Within isotropic Eliashberg theory in r2SCAN, α-Ti$_{3}$SiC$_{2}$ is found to have a T$_{c}$ (iso. Eliashberg, r2SCAN, incl. any SOC correction) of 0.2 K.

Within Eliashberg theory (on r2SCAN's linear response, with PBEsol's spin-orbit correction), Sr$_{3}$Ag$_{6}$Sn$_{5}$ in Immm (spin-orbit: if heavy) is found to have a T$_{c}$ (iso. Eliashberg, r2SCAN, incl. any SOC correction) of 1.0 K, an anisotropic Migdal–Eliashberg critical temperature T$_{c}$ (r²SCAN, SOC-corrected where applicable) of 1.1 K, an EPC constant λ (r2SCAN, SOC-corrected where applicable) of 0.56, an Allen-Dynes logarithmic average frequency ω$_{ln}$ (r2SCAN, any SOC correction included) of 8.1 meV, a linear specific heat coefficient γ$_{el}$ (r2SCAN, incl. any SOC correction) of 22.37 mJ/(mol K²) and a r2SCAN London penetration depth λ$_{L}$ in the clean limit, including any SOC correction of 67 nm.

ZrTi$_{2}$Ni in Cmcm was studied in isotropic Eliashberg theory in r2SCAN, where its T$_{c}$ (iso. Eliashberg, r2SCAN, incl. any SOC correction) equals 0.0 K.

Within isotropic Eliashberg theory in r2SCAN, ZrZnGa$_{2}$ in P4/mmm is found to have a T$_{c}$ (iso. Eliashberg, r2SCAN, incl. any SOC correction) of 0.0 K.

Within isotropic Eliashberg theory in r2SCAN, Sc4ZrN4 in R-3m (spin-orbit: if heavy) is found to have a T$_{c}$ (iso. Eliashberg, r2SCAN, incl. any SOC correction) of 1.2 K.

Zr$_{6}$CoAs$_{2}$ in P$\bar{6}$2m was studied in isotropic Eliashberg theory in r2SCAN, where its T$_{c}$ (iso. Eliashberg, r2SCAN, incl. any SOC correction) equals 1.5 K.

Within isotropic Eliashberg theory in r2SCAN, Nd$_{5}$AsSe$_{4}$ in Immm (spin-orbit: if heavy) is found to have a T$_{c}$ (iso. Eliashberg, r2SCAN, incl. any SOC correction) of 1.5 K.

Within isotropic Eliashberg theory in r2SCAN, Ti$_{8}$C$_{4}$N in R$\bar{3}$m is found to have a T$_{c}$ (iso. Eliashberg, r2SCAN, incl. any SOC correction) of 0.0 K.

Within isotropic Eliashberg theory in r2SCAN, perovskite LaPdO3 is found to have a T$_{c}$ (iso. Eliashberg, r2SCAN, incl. any SOC correction) of 9.0 K.

Within isotropic Eliashberg theory in r2SCAN, Sc$_{2}$Nb$_{3}$Ge$_{3}$ in Amm2 is found to have a T$_{c}$ (iso. Eliashberg, r2SCAN, incl. any SOC correction) of 0.2 K.

Within isotropic Eliashberg theory in r2SCAN, Ti$_{2}$CN in R$\bar{3}$m is found to have a T$_{c}$ (iso. Eliashberg, r2SCAN, incl. any SOC correction) of 2.0 K.

Within isotropic Eliashberg theory in r2SCAN, Sc$_{4}$TiN$_{4}$ in I4/m is found to have a T$_{c}$ (iso. Eliashberg, r2SCAN, incl. any SOC correction) of 0.0 K.

Within isotropic Eliashberg theory in r2SCAN, BaNb$_{5}$O$_{8}$ in P4/m is found to have a T$_{c}$ (iso. Eliashberg, r2SCAN, incl. any SOC correction) of 0.3 K.

Within Eliashberg theory (on r2SCAN's linear response, with PBEsol's spin-orbit correction), Nb2MoOs in F-43m (spin-orbit: if heavy) is found to have a T$_{c}$ (iso. Eliashberg, r2SCAN, incl. any SOC correction) of 0.0 K, an anisotropic Migdal–Eliashberg critical temperature T$_{c}$ (r²SCAN, SOC-corrected where applicable) of 0.0 K, an EPC constant λ (r2SCAN, SOC-corrected where applicable) of 0.24, an Allen-Dynes logarithmic average frequency ω$_{ln}$ (r2SCAN, any SOC correction included) of 20.2 meV, a linear specific heat coefficient γ$_{el}$ (r2SCAN, incl. any SOC correction) of 3.92 mJ/(mol K²) and a λ$_{ep}$⟨(ħω)²⟩ of 117 meV².

Within isotropic Eliashberg theory in r2SCAN, anti-NiAs-type NbN is found to have a T$_{c}$ (iso. Eliashberg, r2SCAN, incl. any SOC correction) of 0.0 K.

Within isotropic Eliashberg theory in r2SCAN, Zr$_{2}$Cd$_{3}$ in I4/mmm (spin-orbit: if heavy) is found to have a T$_{c}$ (iso. Eliashberg, r2SCAN, incl. any SOC correction) of 2.3 K.